{"compound": "2H-WSe2", "space_group": "P63/mmc", "system": "Ta on W's site next to interstitial H, 2H polytype, at the measured lattice, charge 0, C2v symmetry", "method": "r2SCAN", "mean distance from H to 2 W neighbours (for the defect's H) [Å]": 1.890, "net spin moment [μB]": 0}